An O atom (bonded to 3 Ga; 2.66 Å from the defect) at an O vacancy holding one H (charge +1; as H on metal; the missing O was bonded to 2 Ga and 1 Zn; nearest metals Ga at 1.8 Å, Ga at 2.2 Å, Zn at 2.4 Å, Ga at 2.9 Å and Ga at 3.1 Å) in gallium zinc oxide (amorphous, 5 Ga per 1 Zn) was studied in HSE06 on r²SCAN geometries (remark: such values missed their lab check; a learned potential made the glass), where its ¹⁷O quadrupole coupling constant (C_Q) equals 5.73 MHz.
Within r²SCAN-D4/SMD//B3LYP-D4, the aqueous-phase reaction between Br2 and AlCl2(PH2)(H2O) forming PH2Br and AlBrCl2(H2O) (purely implicit solvation in pure water, undissociated molecules at 1 M) (remark: checked against only a few measurements) is found to have a ΔG at 25 °C of -227.9 kJ mol⁻¹.
Within RPBE//rev-vdW-DF2, the elementary step SiH(CH3)3(ad) → Si(CH3)3(ad) + H(ad) on acac-modified Ru(0001) (ligand density 2.5 nm⁻²) (1.59 nm² cell, acac: acetylacetonate) (remark: the barrier may be far too high, as the top wasn't joined to the reactant; any barrier to entering the layer is left out; no saddle, as the path falls straight to the products) is found to have an Ea,app along the proposed path (gas-phase reactant as reference) of 1.26 eV.
the reaction CoCl2* → CoCl* + Cl* on Co/Si-terminated CoSi(100) precovered with 6.8 CH3 per nm² (1.17 nm² cell) was studied in harmonic transition-state theory on rev-vdW-DF2 (remark: this method missed its lab check on clean surfaces' barriers; the barrier may be too high, as the path starts above the reactants' lowest state; the layer rearranges into a higher form than its reference, and a lower one may exist), where its log10 of the reactive sticking probability at 300 °C, assuming no blocking by the layer equals 0.0.
O adsorbed on clean GaAs(110), coverage 4.4 nm⁻² (surface unit cell of 1.35 nm²) was studied in HSE06//r²SCAN+rVV10 (remark: a rebuilt layer, which a real surface needn't reach; r2SCAN+rVV10 missed its lab check on level shifts), where its E_vac(modified) − E_vac(unmodified), each relative to the potential deep in the slab equals 0.06 eV.
a Ru(0001)/m-HfO2(001) (P21/c)/Ru(0001) capacitor under short-circuit boundary conditions (8 cation planes thick, clamped to the polar phase's lattice, twofold axis a along the polar phase's long axis, hcp Ru strained to fit the film, abrupt single-domain model, at the narrower of its two interfaces) was studied in r²SCAN+rVV10 (remark: not checked against measurements; the electrode is strained by up to 6.4%), where its vertical distance between the outermost film cations and the electrode's surface plane equals 2.80 Å, its corrugation of the electrode plane nearest the film equals 0.25 Å, its Bader charge summed over the near half of the electrode, per interface area equals 0.50 e/nm², its average Bader charge per O atom in the film's outermost O layer equals -1.23 e and its z(outermost O) − z(outermost cations) in the film (z pointing outward) equals 1.06 Å.
Within DD-PBE0, amorphous indium tungsten zinc oxide (In:W:Zn = 3:1:2 in atomic ratio) with interstitial hydrogen (realization no. 1 of the 155-atom cell) (remark: a learned potential made the glass; not checked against measurements) is found to have a position of the (+1/-1) defect level below the bottom of the conduction band (energetically most favourable site for each charge, hydride centres only at -1) of 0.01 eV and an EC − ε(+1/-1) with each charge state at its lowest-energy site of 0.31 eV.
An ordered monolayer of the alkyne C10H18 (R-C≡CH → RCC* + ½ H2, R = octyl) on unmodified aluminum (111) (Γ = 4.84 molecules nm⁻², 1/cell) was studied in BEEF-vdW on rev-vdW-DF2 geometries (remark: this kind of calculation missed its lab check; such changes were mostly too negative; a thicker slab binds a little more weakly), where its change in work function after coating (Δφ) equals -1.38 eV.
A Ga atom (bonded to 4 O; to 5 O without the defect; 3.66 Å from the defect) at interstitial H (charge +1; as a hydroxyl; nearest metals Ga at 2.3 Å, In at 2.6 Å, In at 2.7 Å, In at 2.9 Å and In at 2.9 Å) in amorphous 2:3:1 indium-gallium-zinc oxide was studied in LAK on r²SCAN geometries (remark: such values missed their lab check; a learned potential made the glass), where its ⁷¹Ga quadrupolar coupling constant C_Q equals 19.8 MHz.
the reactant complex of the gas-phase abstraction Co(tmeda)Cl2 + NH2 → Co(CH3N(CH3)CH2CHN(CH3)CH3)Cl2 + NH3 (triplet; tmeda: tetramethylethylenediamine) was studied in PW6B95-D3(BJ)//ωB97X-D3(BJ) (remark: not checked against measurements; spin-contaminated), where its enthalpy change from the free reactants at 298 K equals -39.3 kJ mol⁻¹.
A Zn atom (bonded to 4 O; to 3 O without the defect; 3.36 Å from the defect) at interstitial H (charge +1; as a hydroxyl; nearest metals Ga at 2.4 Å, Zn at 2.6 Å, Ga at 2.7 Å, Ga at 2.9 Å and Zn at 3.0 Å) in amorphous In-Ga-Zn oxide (In:Ga:Zn = 1:3:2) was studied in HSE06 on r²SCAN geometries (remark: such values missed their lab check; a learned potential made the glass), where its zinc-67 quadrupolar coupling C_Q equals -37.9 MHz.
Within LAK on r²SCAN geometries, an O atom (bonded to 3 Ga; to 3 Ga and 1 Zn without the defect; 2.67 Å from the defect) at an O vacancy (charge +2; the missing O was bonded to 3 Ga; nearest metals Ga at 2.1 Å, Ga at 2.1 Å, Ga at 2.6 Å, Ga at 2.8 Å and Zn at 2.9 Å) in gallium zinc oxide (amorphous, 2 Ga per 1 Zn) (remark: such values missed their lab check; a learned potential made the glass) is found to have a ¹⁷O quadrupole coupling constant (C_Q) of 5.90 MHz.
Within B2GP-PLYP-D3(BJ)//ωB97X-D3(BJ), the PCl2(hmds) + e⁻ → PCl2⁻ + hmds DEA channel in the gas phase (hmds: bis(trimethylsilyl)amido) (remark: not checked against measurements) is found to have a thermodynamic energy threshold E_thr at 0 K of 2.21 eV.
The ligand transfer O* + TiF4 → O-TiF3* + F*, which hands F to a top Al atom (originally bonded to 3 O) on adsorbate-free amorphous Al2O3 (surface unit cell of 1.11 nm²) was studied in rev-vdW-DF2//r²SCAN+rVV10 (remark: not checked against measurements; one patch of a glass that a learned potential made), where its adsorption energy of the reactant in the initial state, negative when bound equals -2.34 eV.
a lone Ge ad-atom directly on AlN(10-10), with no layer in between was studied in HSE06+D3(BJ)//r²SCAN+rVV10 (remark: not checked against measurements), where its energy of adsorption from the free atom (negative for stable adsorption) equals -3.008 eV.
The band of the Si-C stretch of CH3 bonded to Si (9 modes per cell) on CH3-modified Si(111) with one Si–CH3 bond at every surface Si atom (1.2 nm² supercell) was studied in PBEsol (remark: not checked against measurements), where its out-of-plane IR intensity per cell equals 23 km/mol.